Calculated properties

* amorphous InGaZnO4, In atom (bonded to 5 O; to 4 O without the defect; 3.04 Å from the defect) at an O vacancy holding one H (charge +1; as H on metal; the missing O was bonded to 2 In and 1 Ga; nearest metals Ga at 1.8 Å, In at 2.2 Å, In at 3.0 Å, Ga at 3.7 Å and Ga at 3.7 Å): HSE06 on r2SCAN geometries (remark: such values missed their lab check, which had only other elements; a learned potential made the glass) ¹¹⁵In C_Q 277 MHz
* m-ZrO2(-111) hydroxylated with 4.5 bridging OH nm⁻², reaction Ru(tmm)(CO)3 → Ru(tmm)(CO)2* + CO (Ru(tmm)(CO)3 = tricarbonyl(trimethylenemethane)ruthenium) at a full inhibitor layer of acetic acid (bound by AcOH + OH* → C2H3O2* + H2O; 4.5 per nm²), less one molecule per cell,, 1.33 nm² slab cell, gas phase at 10 Pa: transition-state theory on r2SCAN+rVV10 (remark: not checked against measurements; no saddle was found; the products lie above the transition state; with estimated vibrations) decadic logarithm of the reaction probability per incident molecule at 250 °C -15.0
* bare Mo(110) slab, bis(acetylacetonato)dioxomolybdenum adsorbed on a full inhibitor layer of acetylacetone (enol) (bound by Hacac → C5H7O2* + ½ H2; 3.3 per nm²), less one molecule per cell,, 1.54 nm² slab cell, gas phase at 10 Pa: transition-state theory on r2SCAN+rVV10 (remark: not checked against measurements; the inhibitors move aside, over an unknown barrier; with estimated vibrations) log10 θeq of the intact molecule at 250 °C, neglecting reactions 0.0
* bare Ru(0001) slab, reaction [C2H2N3]H* + HfCl4 → [C2H2N3]HfCl3* + HCl at a full inhibitor layer of 1,2,4-triazole (bound by triazole → C2H3N3*; 3.8 per nm²), 1.57 nm² slab cell, gas phase at 10 Pa: transition-state theory on rev-vdW-DF2//r2SCAN+rVV10 (remark: not checked against measurements; from a constrained structure, not a true saddle; the true top may be higher; with estimated vibrations) lg(r_net / s⁻¹) per site, competing pathways excluded, T = 150 °C -5.8, lg(r_net / s⁻¹) per site, competing pathways excluded, T = 250 °C -2.2, lg(r_net / s⁻¹) per site, competing pathways excluded, T = 350 °C 0.3
* Si(100)-(2×1), with one NH2 and one H on each dimer, and every NH2 on the same side of the row, band of the scissor of NH2 bonded to Si (3 modes per cell) at the reacting site after the step N-H* + MoO2Cl2 → N-MoO2Cl* + HCl, 1.2 nm² cell: r2SCAN+rVV10 (remark: the product may have lower forms) min. harmonic freq. in the band 1549 1/cm, max. harmonic freq. in the band 1571 1/cm
* interfacial Si dangling bond with two Si and one Ge neighbours at SiO2 on Si0.75Ge0.25(110) coherently strained to Si, d_int = 0.9 Å (in Si0.75Ge0.25, from interface #2): TASK (remark: one site in one model; shallow levels aren't counted) lowest-energy charge state with the Fermi level at the Si0.75Ge0.25 valence band edge 0.00 e, thermodynamically stable charge state at EF = E_CBM in Si0.75Ge0.25 -1 e
* gaseous WF4(AsH3), name: (arsine)tetrafluorotungsten: ωB97M-V//ωB97X-D3(BJ) (remark: not checked against measurements) adiabatic electron affinity (anion is a weakly bound complex of fragments) 1.94 eV
* amorphous Al2O3 surface at a coverage of 7.2 F atoms per nm², Zr atom (bonded to 4 Cl, and to F and O of the surface) of intact adsorbed ZrCl4, at a coverage of 0.90/nm²: PBEsol ΔSCF on r2SCAN+rVV10 geometries (remark: not checked against measurements; one small patch, and a learned potential made the glass; the surface is metastable, as it has a lower form; a bond of the surface opens; less sure for a transition metal in a compound) Zr 3d5/2 binding energy shift relative to Zr bonded to 4 Cl in gas-phase ZrCl4 -0.59 eV